With PET-MAD-S 1.6 (machine-learned potential), we obtain for PbBaSO6 (P312) (fixed RaPbSO6 cell) a lowest zone-center optical phonon frequency (negative if imaginary) of 92.73 cm⁻¹.
With optPBE-vdW, we obtain for MgCaGe (P4/nmm) a lowest zone-center optical phonon frequency (negative if imaginary) of 101.2 cm⁻¹.